First-principles data

Compound & Symmetry & Theory & Result \\
\hline
Mg2TaMoO6 & P2_1/m, monoclinic & r2SCAN+U & elastic stiffness C44 59.7 GPa; elastic stiffness C55 106 GPa; elastic stiffness C66 77.9 GPa; elastic stiffness C15 20.2 GPa; elastic stiffness C25 -6.2 GPa; elastic stiffness C35 -20.1 GPa \\
Ba5Sc6O14 & Cmc21 & r2SCAN & average Bader volume per Ba atom 25.7 Å3; average Bader volume per Sc atom 10.2 Å3; average Bader volume per O atom 19.3 Å3 \\
NbMnPt2 & P4/mmm, tetragonal & r2SCAN & mean imaginary dielectric constant ε₂ due to interband transitions at wavelengths of 800 to 2500 nm 25 \\
CsNa2NpF6 & R3 & r2SCAN & absolute value of the spin moment μS at the Np site (SOC included) 3.26 μ_B; net spin moment with SOC 3.87 μB per formula unit \\
Sc4FeGa12 & Im-3m, cubic & r2SCAN & minimum Fe–Ga interatomic distance 2.37 Å; minimum Ga–Ga interatomic distance 2.72 Å; minimum Sc–Ga interatomic distance 2.93 Å \\
Er2FeSi2 & C2/m, monoclinic & r2SCAN & formation energy -0.72 eV atom⁻¹ \\
Rb2KAl3F12 & R-3m, rhombohedral & r2SCAN shifted to the HSE06 gap & absorption threshold for vertical transitions at α = 1 μm⁻¹ 9.32 eV; calculated energy difference ΔE (absorption onset minus band gap) 0.09 eV; absorption threshold for vertical transitions at α = 10 μm⁻¹ 10.58 eV; optical absorption coefficient for vertical transitions at a wavelength of 589 nm 0.00 per μm; ideal solar cell efficiency for a 0.5 μm thick absorber with direct absorption only 0.0 % \\
Sc2NiPd5 & Pbam, orthorhombic & r2SCAN & formation energy -0.78 eV atom⁻¹ \\